Calculated properties

At the rev-vdW-DF2//r2SCAN+rVV10 level, the reaction O-H* + RuO4 → O-RuO3(OH)* on alpha-cristobalite SiO2(101) with 4.9 surface hydroxyls per nm² present as single silanols (supercell area of 1.63 nm²) (remark: r2SCAN+rVV10 missed its lab check on barriers) shows an activation energy from the adsorbed state of 1.22 eV and a ΔE‡ relative to the separated reactants of 0.89 eV.
According to DFT (PBEsol), the band of the Ga-O stretch of OH bonded to Ga (the higher in wavenumber of 2 such; one mode per cell) on amorphous InGaZnO4 with 6.9 OH per nm² (1.2 nm² cell) (remark: not checked against measurements; one small patch, and a learned potential made the glass) has an integrated IR absorption intensity per cell, polarised along the surface normal of 19 km/mol.